DFT results

compound & case & functional & carbon-13 contact hyperfine coupling [MHz] & dipolar ¹³C hyperfine coupling constant T (A∥ = a$_{iso}$ + 2T) [MHz] & net spin within the atom's Voronoi cell [electrons] \\
\hline
cubic diamond (C) & aluminum–tin defect pair (AlC–SnC), charge 0, spin 1/2, about Cs symmetry, nucleus: C with 4 C at 1.48 to 1.59 Å, 2.3 Å from the atom with the most spin, mean of 2 alike & PBEsol on HSE06 geometries & 32.0 & 1.70 & 0.020 \\
4H-SiC & beryllium–titanium defect pair (BeSi–TiSi), 4H polytype, charge 0, spin 1, on the hexagonal site of Si and the quasi-cubic site of Si, about Cs symmetry, nucleus: C with 3 Si at 1.86 to 1.87 Å and 1 Be at 2.05 Å, with the most spin, mean of 2 alike & DD-PBE0 on HSE06 geometries & 24.7 & 18.3 & 0.405 \\